DFT results

* aqueous-phase HF2⁻-induced Zn–O cleavage of Zn(OH)(H2O)2–OIn(OH)2(H2O) (a cluster representing an oxide of In, Ga, Zn or Sn, such as IGZO or ITO), 3 extra explicit H2O, [etchant] = 1 M, incoming ligand coordinates to the metal first: PBE0-D3(BJ)/SMD//B3LYP-D4 (remark: this method missed its lab check; the change with temperature is unreliable; the metal has fewer neighbors than in many solids, so may react far more easily than its film; the metal may hold too few waters; ωB97M-V's barriers on metals are below measured ones; forms with a further bridge, which can be much lower, were left out) base-10 logarithm of the per-bond Eyring rate in s⁻¹ at 80 °C and an etchant concentration of 1 mol L⁻¹ 7.6